With DFT-PBE, we obtain for cubic Lu2ZnS4 in Fd-3m a lowest optical phonon at the zone centre (negative if imaginary) of 49.26 cm⁻¹ and a birefringence (extraordinary less ordinary index) of 0.000. Calculations on orthorhombic Mg2Cu3O5 in Imm2 with MACE-MPA-0 (machine-learned potential) yield a lowest optical phonon at the zone centre (negative if imaginary) of 77.51 cm⁻¹.